A surface Zn atom (bonded to 3 S, and to O of the adsorbate; 0.3 Å below the adsorbate-free surface's top heavy atom; one of 2 alike) beside intact adsorbed MoO2Cl2 on bare zinc-blende ZnS(110) (adsorbed at a surface density of 0.82 × 10¹⁴ per cm²) was studied in r2SCAN+rVV10, where its minimum bond distance r_min(Zn–S) equals 2.27 Å, its d_max(Zn–S) equals 2.32 Å and its zinc–oxygen bond distance to the adsorbate equals 2.18 Å.